First-principles data

Crystal; System; Theory; Bond length averaged over the stretching bonds [Å]
(101)-oriented alpha-cristobalite SiO2 with 4.9 Q3 Si-OH surface sites per nm²; "band of the symmetric Si-C stretch of CH3 bonded to Si (mixed with the symmetric Si-O stretch of O bonded to two Si; one mode per cell) at the reacting site before the step O-SiMe3* + SiH2(NEt2)2 → O-SiH2(NEt2)* + SiMe3(NEt2) (earlier: SiMe3(NMe2) binds at O-H and loses NMe2 as HNMe2), 1.6 nm² cell"; rev-vdW-DF2; 1.871